Calculated properties

[transition-state theory on optB88-vdW//r2SCAN+rVV10] OCH3-terminated α-cristobalite SiO2(101) (4.9 OCH3/nm²), reaction RuO4 → RuO4* (with its Ru=O added across a bond of the surface's Si, which opens), in-plane cell area 1.63 nm², pressure of the gas 10 Pa (remark: r2SCAN+rVV10 missed its lab check on sticking probabilities; with estimated vibrations): log10(k/s⁻¹) from the adsorbed state at 250 °C = -7.0
[transition-state theory on optB88-vdW//r2SCAN+rVV10] aminated m-HfO2(001) slab carrying bridge-bonded NH2 (3.8 nm⁻²) and bridge-bonded OH (3.8 nm⁻²), reaction [C4H9S]* + HfCl4 → Cl* + [C4H9S]HfCl3 at a full inhibitor layer of butanethiol (bound by BuSH + NH2* → C4H9S* + NH3; 3.8 per nm²), in-plane cell area 1.06 nm², pressure of the gas 10 Pa (remark: not checked against measurements; from a constrained structure, not a true saddle; the constraint may raise the top; the slab has a lower form; with estimated vibrations): log10(k/s⁻¹) from the adsorbed state at 250 °C = 1.9
[transition-state theory on rev-vdW-DF2//r2SCAN+rVV10] pristine W(110), reaction [C4H9S]* + HfCl4 → Cl* + [C4H9S]HfCl3 at a full inhibitor layer of butanethiol (bound by BuSH → C4H9S* + ½ H2; 6.1 per nm²), in-plane cell area 1.48 nm², pressure of the gas 10 Pa (remark: not checked against measurements; from a constrained structure, not a true saddle; the top may be a constrained point on the way into the layer; with estimated vibrations): log10(k/s⁻¹) from the adsorbed state at 250 °C = -29.0
[transition-state theory on HSE06-D3(BJ)//r2SCAN+rVV10] Si(110):H with one Si–H bond per top-layer atom, reaction MoCl5 → MoCl4* + Cl* (opening one of the surface's Si-Si bonds), in-plane cell area 1.25 nm², pressure of the gas 10 Pa (remark: r2SCAN+rVV10 missed its lab check on sticking probabilities; a higher saddle may lie on the way; a spin crossing wasn't calculated; its electronic state is in doubt; other bonds change too; with estimated vibrations): log10(k/s⁻¹) from the adsorbed state at 250 °C = 1.3
[transition-state theory on HSE06-D3(BJ)//r2SCAN+rVV10] Co native oxide surface model: wurtzite CoO(0001), 5.7 OH/nm², all bridging, reaction O-[C3H9Si]* + HfCl4 → O-HfCl3* + [C3H9Si]Cl at a full inhibitor layer of (dimethylamino)trimethylsilane (bound by SiMe3(NMe2) + H* → SiC3H9* + C2H7N; 2.8 per nm²), less one molecule per cell,, in-plane cell area 1.40 nm², pressure of the gas 10 Pa (remark: not checked against measurements; a higher saddle may lie on the way; from a constrained structure, not a true saddle; with estimated vibrations): log10(k/s⁻¹) from the adsorbed state at 250 °C = -11.2
[transition-state theory on optB88-vdW//r2SCAN+rVV10] ruthenium (0001) surface with an ordered (2×2) oxygen adlayer in hcp hollows at 1/4 monolayer coverage, reaction [C6H5N]* + Hf(NMe2)4 → NMe2* + [C6H5N]Hf(NMe2)3 (Hf(NMe2)4 = tetrakis(dimethylamido)hafnium) at a full inhibitor layer of aniline (bound by aniline → C6H6N* + ½ H2; 4.0 per nm²), less one molecule per cell,, in-plane cell area 1.76 nm², pressure of the gas 10 Pa (remark: not checked against measurements; the top may be a constrained point on the way into the layer; with estimated vibrations): log10(k/s⁻¹) from the adsorbed state at 250 °C = -15.0
[transition-state theory on rev-vdW-DF2//r2SCAN+rVV10] a-Si3N4 with 4.3 NH2/nm² and 4.3 NH/nm², reaction N-H* + Hf(NMe2)4 → N-Hf(NMe2)3* + HNMe2 (Hf(NMe2)4 = tetrakis(dimethylamido)hafnium) at a full inhibitor layer of octylphosphonic acid (bound by OctPO3H2 + NH2* → PC8H18O3* + NH3; 4.3 per nm²), in-plane cell area 1.16 nm², pressure of the gas 10 Pa (remark: not checked against measurements; from a constrained structure, not a true saddle; its edge-sharing tetrahedra may be unusually reactive; one patch of a glass that a learned potential made; other bonds change too; the slab has a lower form; with estimated vibrations): log10(k/s⁻¹) from the adsorbed state at 250 °C = -113.4
[transition-state theory on ωB97M-V//r2SCAN+rVV10] Si0.5Ge0.5(100) whose mixed Si-Ge dimers bear OH on Si and H on Ge, on alternating sides of the row, reaction O-[C3H9Si]* + Ru(EtCp)2 → O-Ru(EtCp)* + [C3H9Si]EtCp (Ru(EtCp)2 = bis(ethylcyclopentadienyl)ruthenium) at a full inhibitor layer of (dimethylamino)trimethylsilane (bound by SiMe3(NMe2) + H* → SiC3H9* + C2H7N; 3.3 per nm²), in-plane cell area 1.22 nm², pressure of the gas 10 Pa (remark: not checked against measurements; from a constrained structure, not a true saddle; one random arrangement of the alloy; with estimated vibrations): log10(k/s⁻¹) from the adsorbed state at 250 °C = -53.3
[transition-state theory on optB88-vdW//r2SCAN+rVV10] H-terminated Ge(100)-(2×1), one H per surface dimer atom, reaction MoF6 → MoF5* + F*, in-plane cell area 1.28 nm², pressure of the gas 10 Pa (remark: r2SCAN+rVV10 missed its lab check on sticking probabilities; a structure isn't fully relaxed; an electron probably moves on adsorption; its electronic state is in doubt; with estimated vibrations): log10(k/s⁻¹) from the adsorbed state at 250 °C = -5.6
[transition-state theory on optB88-vdW//r2SCAN+rVV10] bare (100) face of TiN, reaction WCl5 → WCl4* + Cl* at a full inhibitor layer of butanethiol (bound by BuSH → C4H9S* + ½ H2; 5.6 per nm²), in-plane cell area 1.78 nm², pressure of the gas 10 Pa (remark: not checked against measurements; from a constrained structure, not a true saddle; the inhibitors move aside, over an unknown barrier; the reference layer relaxed to a lower form; the top is only an upper limit; the top may be a constrained point on the way into the layer; with estimated vibrations): log10(k/s⁻¹) from the adsorbed state at 400 °C = -8.9
[transition-state theory on rev-vdW-DF2//r2SCAN+rVV10] pristine Cu(111), reaction Ru(tmm)(CO)3 → Ru(tmm)(CO)2* + CO* (Ru(tmm)(CO)3 = tricarbonyl(trimethylenemethane)ruthenium) at a full inhibitor layer of ethanol (bound by EtOH → C2H5O* + ½ H2; 4.7 per nm²), in-plane cell area 1.48 nm², pressure of the gas 10 Pa (remark: not checked against measurements; the inhibitors move aside, over an unknown barrier; the top may be a constrained point on the way into the layer; with estimated vibrations): log10(k/s⁻¹) from the adsorbed state at 250 °C = -1.8, log10 of the backward rate constant (s⁻¹) at 250 °C = 7.4, log₁₀ of the forward reaction rate per surface site (s⁻¹) at 250 °C, back reaction ignored = -13.4
[transition-state theory on optB88-vdW//r2SCAN+rVV10] native oxide of molybdenum, modeled as amorphous MoO3 with 4.1 OH per nm², reaction Ru(tmm)(CO)3 → Ru(tmm)(CO)2* + CO (Ru(tmm)(CO)3 = tricarbonyl(trimethylenemethane)ruthenium) at a full inhibitor layer of ethanol (bound by EtOH + OH* → C2H5O* + H2O; 3.4 per nm²), in-plane cell area 1.46 nm², pressure of the gas 10 Pa (remark: not checked against measurements; from a constrained structure, not a true saddle; one patch of a glass that a learned potential made; with estimated vibrations): log10(k/s⁻¹) from the adsorbed state at 250 °C = -2.5
[transition-state theory on rev-vdW-DF2//r2SCAN+rVV10] Ru(0001) surface covered by disordered RuO2 with 3.8 OH/nm² (Ru native-oxide model), reaction O-[C3H9Si]* + Ru(EtCp)2 → O-Ru(EtCp)* + [C3H9Si]EtCp (Ru(EtCp)2 = bis(ethylcyclopentadienyl)ruthenium) at a full inhibitor layer of (dimethylamino)trimethylsilane (bound by SiMe3(NMe2) + H* → SiC3H9* + C2H7N; 2.5 per nm²), less one molecule per cell,, in-plane cell area 1.57 nm², pressure of the gas 10 Pa (remark: not checked against measurements; a structure isn't fully relaxed; from a constrained structure, not a true saddle; its electronic state is in doubt; one patch of a glass that a learned potential made; other bonds change too; with estimated vibrations): log10(k/s⁻¹) from the adsorbed state at 250 °C = -20.9
[transition-state theory on HSE06-D3(BJ)//r2SCAN+rVV10] hydroxylated rutile SnO2(110) (4.7 terminal and 4.7 bridging OH per nm²), reaction O-H* + HfCp(NMe2)3 → O-Hf(NMe2)3* + CpH (with further changes of bonds; HfCp(NMe2)3 = (cyclopentadienyl)tris(dimethylamido)hafnium), in-plane cell area 1.29 nm², pressure of the gas 10 Pa (remark: r2SCAN+rVV10 missed its lab check on sticking probabilities; a higher saddle may lie on the way; a lower path may exist; an electron probably moves on adsorption; sensitive to the slab's thickness; with estimated vibrations): log10(k/s⁻¹) from the adsorbed state at 250 °C = 0.6
[transition-state theory on HSE06-D3(BJ)//r2SCAN+rVV10] amorphous Ta2O5 with adsorbed O-Ru(EtCp)* (OH density 4.7 per nm²) from the reaction of Ru(EtCp)(dmpd) with O-H* that releases dimethylpentadiene (Hdmpd), reaction Ru(EtCp)* + H2 → RuH* + EtCpH, in-plane cell area 1.27 nm², pressure of the gas 10 Pa (remark: not checked against measurements; a bond of the adsorbed molecule is much longer than in the gas; from a constrained structure, not a true saddle; one patch of a glass that a learned potential made; the precursor's own reaction is doubtful; the slab has a lower form; with estimated vibrations): log10(k/s⁻¹) from the adsorbed state at 250 °C = 4.8
[transition-state theory on rev-vdW-DF2//r2SCAN+rVV10] Mo(110), with half a layer of O in threefold hollows (2×1), reaction MoO2Cl2 → MoO2Cl* + Cl*, 1.12 nm² cell, gas at 10 Pa (remark: this method missed its lab check on sticking probabilities; a bond of the adsorbed molecule is much longer than in the gas; a lower path may exist; its electronic state is in doubt; other bonds change too; the path was followed in a higher electronic state): log10(k/s⁻¹) from the adsorbed state at 250 °C = 9.1